clean (-111) surface of monoclinic HfO2, ordered monolayer of the amine C4H11N (R-NH2 → RNH2*, R = butyl) by r²SCAN+rVV10 on rev-vdW-DF2 geometries (remark: this kind of calculation missed its lab check) → packing density with the lower energy per molecule (2.29 vs. 4.58) 2.29 molecules/nm²
(111) face of bare silver, ordered monolayer of the carboxylic acid C13H26O2 (R-COOH → RCOO* + ½ H2, R = dodecyl) by optB88-vdW on rev-vdW-DF2 geometries (remark: this kind of calculation missed its lab check) → grafting density σ with minimum energy per molecule (σ = 3.97, 4.63 or 5.56) 5.56 molecules/nm²
bare rutile TiO2(110), ordered monolayer of the thiol C12H26S (R-SH → RS* + H*, R = dodecyl, H* on a surface anion) by optB88-vdW on rev-vdW-DF2 geometries (remark: this kind of calculation missed its lab check; sensitive to the slab's thickness; at one density or more, not every molecule is bonded to the surface; at one density or more, protons moved, so the layer isn't quite the equation's product) → grafting density σ with minimum energy per molecule (σ = 2.61, 3.49 or 5.23) 3.49 molecules/nm²
Si(111) surface whose outermost atoms are each bonded to one terminal H, ordered monolayer of the alkene C20H40 (Si-H* + R-CH=CH2 → Si-CH2CH2R*, R = octadecyl) by r²SCAN+rVV10 on rev-vdW-DF2 geometries (remark: this kind of calculation missed its lab check) → grafting density σ with minimum energy per molecule (σ = 3.13, 3.91 or 5.21) 3.91 molecules/nm²
(110) face of bare tantalum, ordered monolayer of the phosphonic acid C12H27O3P (R-PO(OH)2 → RPO3* + H2, R = dodecyl) by optB88-vdW on rev-vdW-DF2 geometries (remark: this kind of calculation missed its lab check) → grafting density σ with minimum energy per molecule (σ = 3.72, 4.35 or 5.21) 3.72 molecules/nm²
(0001) face of bare ruthenium, ordered monolayer of the thiol C12H10S (R-SH → RS* + ½ H2, R = biphenyl-4-yl) by rev-vdW-DF2 (remark: this kind of calculation missed its lab check) → grafting density σ with minimum energy per molecule (σ = 3.17, 3.97 or 4.54) 3.97 molecules/nm²
(110) face of bare molybdenum, ordered monolayer of the alkyne C10H18 (R-C≡CH → RCC* + ½ H2, R = octyl) by rev-vdW-DF2 (remark: this kind of calculation missed its lab check) → grafting density σ with minimum energy per molecule (σ = 3.58, 4.09 or 4.77) 3.58 molecules/nm²
bare W(110), ordered monolayer of the phosphonic acid C12H27O3P (R-PO(OH)2 → RPO3H* + ½ H2, R = dodecyl) by r²SCAN+rVV10 on rev-vdW-DF2 geometries (remark: this kind of calculation missed its lab check) → grafting density σ with minimum energy per molecule (σ = 3.54, 4.04 or 4.72) 4.72 molecules/nm²
clean Cu2O(111), ordered monolayer of the phosphonic acid C6H7O3P (R-PO(OH)2 → RPO3H* + H*, R = phenyl, H* on a surface anion) by rev-vdW-DF2 (remark: this kind of calculation missed its lab check; a non-stoichiometric surface may be more stable; at one density or more, not every molecule is bonded to the surface; at one density or more, protons moved, so the layer isn't quite the equation's product; at one density or more, includes a rearrangement of the surface) → packing density with the lower energy per molecule (3.23 vs. 4.84) 3.23 molecules/nm²
clean (-111) surface of monoclinic ZrO2, ordered monolayer of the phosphonic acid C2H7O3P (R-PO(OH)2 → RPO3H* + H*, R = ethyl, H* on a surface anion) by rev-vdW-DF2 (remark: this kind of calculation missed its lab check; at one density or more, a proton has passed between the heads, so the equation gives their average form; at one density or more, protons moved, so the layer isn't quite the equation's product) → packing density with the lower energy per molecule (2.25 vs. 4.51) 2.25 molecules/nm²
(111) face of bare copper, ordered monolayer of the carboxylic acid C11H5F17O2 (R-COOH → RCOO* + ½ H2, R = 1H,1H,2H,2H-perfluorodecyl) by rev-vdW-DF2 (remark: this kind of calculation missed its lab check) → grafting density σ with minimum energy per molecule (σ = 2.6, 3.04 or 3.64) 3.64 molecules/nm²
clean (0001) facet of α-phase Al2O3, ordered monolayer of the carboxylic acid C13H23F3O2 (R-COOH → RCOO* + H*, R = 12,12,12-trifluorododecyl, H* on a surface anion) by optB88-vdW on rev-vdW-DF2 geometries (remark: this kind of calculation missed its lab check; at one density or more, includes a rearrangement of the surface; at one density or more, a surface atom has sunk, which raises the work function, and another form may be as low) → grafting density σ with minimum energy per molecule (σ = 2.56, 3.41 or 3.83) 3.83 molecules/nm²
(111) face of bare gold, ordered monolayer of the thiol C12H10S (R-SH → RS* + ½ H2, R = biphenyl-4-yl) by rev-vdW-DF2 (remark: this kind of calculation missed its lab check; without the metal adatoms that real thiolates bind; without the herringbone reconstruction) → grafting density σ with minimum energy per molecule (σ = 3.43, 3.92 or 4.58) 3.43 molecules/nm²
bare wurtzite ZnO(10-10), ordered monolayer of the phosphonic acid C8H19O3P (R-PO(OH)2 → RPO3H* + H*, R = octyl, H* on a surface anion) by BEEF-vdW on rev-vdW-DF2 geometries (remark: this kind of calculation missed its lab check; at one density or more, a proton has passed between the heads, so the equation gives their average form; at one density or more, protons moved, so the layer isn't quite the equation's product) → grafting density σ with minimum energy per molecule (σ = 2.39, 2.98 or 3.98) 2.98 molecules/nm²
clean (001) surface of monoclinic WO3, ordered monolayer of the sulfonic acid C8H18O3S (R-SO3H → RSO3* + H*, R = octyl, H* on a surface anion) by rev-vdW-DF2 (remark: this kind of calculation missed its lab check; at one density or more, protons moved, so the layer isn't quite the equation's product) → packing density with the lower energy per molecule (1.84 vs. 3.69) 3.69 molecules/nm²
clean TiN(100), ordered monolayer of the thiol C12H10S (R-SH → RS* + ½ H2, R = biphenyl-4-yl) by BEEF-vdW on rev-vdW-DF2 geometries (remark: this kind of calculation missed its lab check) → grafting density σ with minimum energy per molecule (σ = 3.2, 3.74 or 4.48) 3.20 molecules/nm²
(111) face of bare iridium, ordered monolayer of the thiol C4H10S (R-SH → RS* + ½ H2, R = butyl) by BEEF-vdW on rev-vdW-DF2 geometries (remark: this kind of calculation missed its lab check) → grafting density σ with minimum energy per molecule (σ = 3.93, 4.49 or 5.24) 3.93 molecules/nm²
(0001) face of α-quartz (SiO2) carrying 9.7 geminal silanol groups per square nanometre, ordered monolayer of the silanetriol C12H12O3Si (O-H* + R-Si(OH)3 → O-Si(OH)2R* + H2O, R = biphenyl-4-yl) by rev-vdW-DF2 (remark: this kind of calculation missed its lab check; the silanes aren't cross-linked; at one density or more, includes a rearrangement of the surface) → packing density with the lower energy per molecule (3.25 vs. 4.87) 3.25 molecules/nm²
(0001) face of bare cobalt, ordered monolayer of the thiol C8H18S (R-SH → RS* + ½ H2, R = octyl) by rev-vdW-DF2 (remark: this kind of calculation missed its lab check) → grafting density σ with minimum energy per molecule (σ = 3.81, 4.76 or 5.44) 5.44 molecules/nm²
bare Rh(111), ordered monolayer of the thiol C12H26S (R-SH → RS* + ½ H2, R = dodecyl) by optB88-vdW on rev-vdW-DF2 geometries (remark: this kind of calculation missed its lab check) → grafting density σ with minimum energy per molecule (σ = 4.02, 4.6 or 5.36) 4.02 molecules/nm²